At the PBEsol level, a 2D sheet of BiSb3Te6 shows a length of lattice vector a of 4.261 Å, a unit-cell edge length b of 7.394 Å, an average nearest-neighbor distance of 3.009 Å and a thickness d from the bottommost to the topmost atom of 7.410 Å.
At the r²SCAN level, the Au-Ag-Bi compound AuAg2Bi2 [Cmce] shows a length of lattice vector a of 10.83 Å, a unit-cell edge length b of 8.748 Å, a cell length c of 4.972 Å, a density of 11.71 g/cm³, an average nearest-neighbor distance of 2.928 Å and a shortest Ag–neighbor distance in the first coordination shell of 2.863 Å.